compound & space group & case & method & computed energy gap [eV] & experiment \\
\hline
In$_{2}$WO$_{6}$ & P321, No. 150 & - & DFT-HSE06 & 4.23 & - \\
Th$_{2}$MoO$_{4}$(AsO$_{4}$)$_{2}$ & C2/c, No. 15 & - & DFT-HSE06 & 5.21 & - \\
Ra$_{2}$Ba$_{2}$O(O$_{2}$)$_{3}$ & Pmma, No. 51 & - & DFT-HSE06 & 3.33 & - \\
Sb$_{3}$AsI$_{12}$Br$_{8}$Cl$_{24}$ & P1, No. 1 & - & DD-r²SCANH with spin-orbit coupling & 2.38 & - \\
TlSe-type thallium indium telluride & - & - & DFT-HSE06 & 1.17 & band gap 0.86 eV (indirect) \\
lanthanum oxycyanamide (La$_{2}$O$_{2}$(CN$_{2}$)) & Cmce, No. 64 & - & DFT-HSE06 & 4.84 & - \\
MnSc$_{4}$AlNb$_{6}$O$_{24}$ & P$\bar{1}$, No. 2 & - & DFT-HSE06 & 2.97 & - \\
SiB2O5 & Pna21 & - & DFT-HSE06 & 8.30 & - \\
Pb$_{2}$Te$_{3}$ & C2/c, No. 15 & - & DFT-HSE06 & 0.81 & - \\
K2NiP2 & Cmcm & - & DFT-r2SCAN & 0.72 & - \\
Ta3Ru & Immm & - & DFT-r2SCAN & 0.00 & - \\
Ga$_{8}$SbBr$_{8}$Cl$_{7}$ & P2, No. 3 & - & rev-vdW-DF2 & 0.91 & - \\
CsYTe$_{4}$ & P4/nmm, No. 129 & - & DFT-HSE06 & 0.00 & - \\
ScBO3 & C2/c & - & DFT-HSE06 & 6.24 & - \\
MgHf$_{6}$N$_{3}$S$_{6}$ & Cmc2$_{1}$, No. 36 & no spin & DFT-r2SCAN & 0.00 & - \\
NiCu8P3 & P63 & - & DFT-HSE06 & 0.00 & - \\
NaCa$_{4}$Mg$_{2}$ScS$_{8}$ & C2/m, No. 12 & - & DD-r²SCANH & 3.95 & - \\
ZnAl$_{4}$SiAs$_{6}$ & I$\bar{4}$2d, No. 122 & - & HSEsol & 1.85 & - \\
B$_{3}$ON$_{2}$F & P2$_{1}$2$_{1}$2$_{1}$, No. 19 & - & DD-r²SCANH & 7.98 & - \\
MgTe6O13 & R-3 & - & DFT-HSE06 & 4.26 & - \\
BaAg$_{2}$GeSeS$_{3}$ & Cm, No. 8 & - & DFT-HSE06 & 1.47 & - \\
Mg$_{2}$ZnO$_{3}$ & Immm, No. 71 & - & DFT-HSE06 & 4.78 & - \\
Hf$_{4}$Ti$_{2}$Os$_{4}$Pd$_{3}$ & I4/mmm, No. 139 & - & DFT-r2SCAN & 0.00 & - \\
MgBeTe2 & P41212 & - & DFT-HSE06 & 3.04 & - \\